DFT results

Compound  Space group  Method  Result
NaCaPuCl6  P-31c  r2SCAN+U  local magnetic moment on Pu 4.72 Bohr magnetons
MnAu<sub>2</sub>I<sub>4</sub>  I-42m, tetragonal  r2SCAN+U+rVV10 shifted to the HSE06 gap  calculated absorption onset relative to the band gap 0.03 eV; absorption threshold for vertical transitions at α = 10 μm⁻¹ 3.20 eV; direct absorption coefficient at 589 nm 0.00 per μm; ideal solar cell efficiency for a 0.5 μm thick absorber with direct absorption only 17.3 %